DFT results

r2SCAN+rVV10 gives Pnma Ir2Si(010) on Cmcm ZrSi2(010) a work of separation of 4.80 J/m², a shortest distance across of 2.32 Å and a contact potential of 0.94 eV.
r2SCAN+rVV10 predicts that 1L-PdSe₂/iridium(111) (remark: the sheet didn't stay whole) has a unrelaxed work of separation of 3.033 J/m², a spacing of 2.171 Å, a work function of the contact of 5.625 eV and a change of vacuum level on adding the sheet of -0.430 eV.